crystal, symmetry, method, result
Sr2Hg, I4/mmm, r2SCAN, phonon-limited resistivity at 300 K along the best direction 21.13 μΩ cm; ratio of the highest to the lowest resistivity by direction 1.02; phonon-limited resistivity at 77 K by Ziman's formula in r2SCAN 4.94 μΩ cm; rise of the phonon-limited resistivity with temperature at 300 K in r2SCAN 0.34 % per K; Drude lifetime of the electrons at 300 K in r2SCAN 14.2 fs; plasma energy in r2SCAN 4.02 eV
O9 P2 Sn4, P2_1, r²SCAN+rVV10, formation energy -1.93 eV per atom
Ge1 Mg1 N2, I-42d, r2SCAN, "hole mass in the heaviest direction 1.39 mₑ; holes' distance to the next band at their edge 0.17 eV; electrons' least distance to the next band, among the states near their edge 0.70 eV; holes' least distance to the next band, among the states near their edge 0.08 eV"
Ca3 Mg1 Si2, P2_1/m, r2SCAN, electron effective mass 0.24 electron masses
Ag4 Te4 Tl1, C2/m, r²SCAN+rVV10, formation energy -0.10 eV per atom
N3 P1 Ti1, Pmc2_1, r2SCAN, theoretical least direct gap 1.46 eV
Ca2 Si3 Zn1, Imm2, r2SCAN, volume 20.8 Å³ per atom
O3 Pb1 Po1, P4_1, r2SCAN, formation energy -1.11 eV per atom
Hf1 Os2 Sc1, Fm-3m, r2SCAN, magnetic moment 0.00 μB per atom
K2 Lu1 S4 Sc1, P-3m1, "a calculation of effective masses (r²SCAN on HSE06's structure, without spin-orbit coupling)", "hole mass in the lightest direction 0.61 mₑ; holes' distance to the next band at their edge 0.00 eV; electrons' least distance to the next band, among the states near their edge 0.46 eV; holes' least distance to the next band, among the states near their edge 0.00 eV; mean mass of the heavier carrier in r2SCAN 1.02 mₑ"
Pd2 Pt1 Tl3, Cccm, r2SCAN, plasma energy in r2SCAN 4.40 eV; resistivity at 300 K of a square wire 8 nm wide in r2SCAN 21.3 μΩ cm; phonon-limited resistivity at 77 K by Ziman's formula in r2SCAN 5.42 μΩ cm; rise of the phonon-limited resistivity with temperature at 300 K in r2SCAN 0.34 % per K; Drude lifetime of the electrons at 300 K in r2SCAN 10.3 fs; ratio of the highest to the lowest resistivity by direction 4.92
CsCl-type ThTe, -, r²SCAN+rVV10, share of sunlight that a flat surface absorbs 50 %; plasmonic quality −ε1/ε2 at 555 nm 0.00; reflectance at 555 nm 42 %; transmittance of daylight through a film 10 nm thick 45 %; contrast of the reflectance between polarisations at 555 nm 0 points